Simulation summary

r2SCAN+rVV10 run on Pd(AsF6)2 (space group P-1) finished: isochoric specific heat at 298 K = 0.596 J/(g K)
r2SCAN meta-GGA run on Cu(AsF6)F (space group Imma) finished: isochoric specific heat at 298 K = 0.649 J/(g K)
r2SCAN+rVV10 run on Cs3Ho2Br9 (space group R-3c) finished: isochoric specific heat at 298 K = 0.236 J/(g K)
r2SCAN meta-GGA run on barium tetrafluoridobromate(III) (BaBr2F8) (space group I-4) finished: isochoric specific heat at 298 K = 0.537 J/(g K)
r2SCAN+rVV10 run on lead chloroiodide (PbICl) (space group Pnma) finished: isochoric specific heat at 298 K = 0.198 J/(g K)
r2SCAN meta-GGA run on ZnBeO2 (space group I-42d) finished: isochoric specific heat at 298 K = 0.617 J/(g K)
r2SCAN meta-GGA run on SrGa2B2O7 (space group Cmcm) finished: isochoric specific heat at 298 K = 0.542 J/(g K)
r2SCAN+rVV10 run on rock-salt strontium monosulfide finished: isochoric specific heat at 298 K = 0.394 J/(g K)
r2SCAN+rVV10 run on MgGaAlTe4 (space group I-4) finished: isochoric specific heat at 298 K = 0.260 J/(g K)
r2SCAN+rVV10 run on Sr2AlGeP (space group P21/m) finished: isochoric specific heat at 298 K = 0.379 J/(g K)
r2SCAN+U run on Mg2ScMoO6 (space group P1) finished: isochoric specific heat at 298 K = 0.655 J/(g K)
r2SCAN+rVV10 run on Ba2ZnPN (space group P21/m) finished: isochoric specific heat at 298 K = 0.298 J/(g K)